With evGW0@r²SCAN, we obtain for MgCdSSe (P3m1) (+3% biaxial strain in the (0001) plane, other dimensions held) a calculated band gap of 2.53 eV.
With DFT-HSE06, we obtain for Y2AlC (yttrium aluminum carbide) (R-3m) a calculated band gap of 0.00 eV.
Calculations on BaAg2SnTe4 (I222) with r²SCAN+D3(BJ) yield a calculated band gap of 0.00 eV.
Calculations on SnSi5Ge4 (Imm2) with DFT-HSE06 yield a calculated band gap of 0.89 eV.
Calculations on InGaAl2P2Sb2 (P2) (+2.4% biaxial strain in the (001) plane, other dimensions held) with DFT-r2SCAN yield a calculated band gap of 0.51 eV.
With DFT-PBEsol, we obtain for Cs3BrI2 (P-3m1) a calculated band gap of 3.89 eV.
Calculations on SrLuZn2Si2 (strontium lutetium zinc silicide) (P-3m1) with MS2 yield a calculated band gap of 0.00 eV.
With r²SCAN+D3(BJ)-ATM, we obtain for Al6P3SbAs2 (Cm) a calculated band gap of 1.42 eV.